Computed values

[PBEsol on HSE06 geometries] InGaZnO4 (space group P2/m), substitutional Se impurity at the O site (Se_O), Ga and Zn ordered in rows, charge +1, spin 1/2, on the O site with 2 Ga and 2 Zn at a mean 2.03 Å, about Cs symmetry, nucleus: In with 6 O at 2.12 to 2.27 Å, 3.44 Å from the atom with the most spin (remark: this charge is never the stable one): NQCC of ¹¹⁵In = 169 MHz, Voronoi spin population of the atom = 0.000 electrons
[r2SCAN on HSE06 geometries] bixbyite In2O3 (space group Ia-3), vacancy of In next to interstitial H, charge -1, spin 1/2, on the In site with 6 O at a mean 2.19 Å, about C1 symmetry, nucleus: In with 6 O at 2.09 to 2.21 Å, 2.18 Å from the atom with the most spin (remark: this charge is never the stable one): NQCC of ¹¹⁵In = -158 MHz, Voronoi spin population of the atom = -0.009 electrons